{"compound": "amorphous In-Zn-O with In:Zn = 1:5", "system": "O atom (bonded to 1 In and 3 Zn; 3.00 Å from the defect) at an O vacancy holding one H (charge -1; as H on metal; the missing O was bonded to 4 Zn; nearest metals Zn at 1.8 Å, Zn at 1.9 Å, Zn at 2.4 Å, Zn at 2.6 Å and Zn at 3.2 Å)", "method": "LAK on r2SCAN geometries", "remark": "such values missed their lab check; a learned potential made the glass; it may ionize in a larger cell; metals trap two of the electrons, and in HSE06 such forms are almost never as stable as charge +1", "¹⁷O quadrupolar coupling constant C_Q [MHz]": -1.07}